Simulation summary

Formula & System & Theory & Remark & Quadrupole coupling C_Q of ¹⁷O [MHz] & Field-gradient asymmetry η \\
\hline
amorphous InGaZnO4 cooled from the melt at 3 K/ps & O atom (bonded to 1 Ga and 2 Zn; 2.67 Å from the defect) at interstitial H (charge -1; as H on metal; nearest metals Zn at 1.8 Å, In at 1.9 Å, Zn at 2.5 Å, In at 3.4 Å and Zn at 3.5 Å) & r2SCAN & such values missed their lab check; a learned potential made the glass; usually not the lowest form at this charge; includes a lasting rearrangement of the glass & 6.06 & 0.21 \\